Computed values

We ran r2SCAN on the (10-14) surface plane of trigonal dititanium carbide in No. 166 and found that its surface energy is 2.04 J/m2.
We ran r2SCAN on the (1 3 1) surface plane of C2Ta2Ti in No. 15 and found that its surface energy is 2.24 J/m2.
When the (1 0 1) surface plane of Be3Co in No. 139 is calculated with r2SCAN, the surface energy is 2.66 J/m2.
We ran r2SCAN+rVV10 on the (1 0 1) surface plane of antimony monoiodide in No. 12 and found that its surface energy is 0.15 J/m2.
When the (1 0 0) surface plane of Co2Ga4Mn in No. 123 is calculated with r2SCAN, the surface energy is 1.48 J/m2.
We ran r2SCAN on the (1 0 0) surface plane of Au8Nb in No. 139 and found that its surface energy is 0.97 J/m2.
We ran r2SCAN on the (2 0 -1) surface plane of C3Tb2W2 in No. 12 and found that its surface energy is 2.14 J/m2.
We ran r2SCAN on the (1 3 0) surface plane of Ca2O4Zr in No. 55 and found that its surface energy is 1.26 J/m2.